Computed values

Mn_Mo substitutional defect at the (112) symmetric [1-10]-tilt grain boundary in C11b MoSi2, one solute atom per 0.82 nm² / GGA-PBEsol (remark: not checked against measurements) / energy of the solute at its most stable segregation site minus that on a substitutional site in bulk MoSi2 -0.25 eV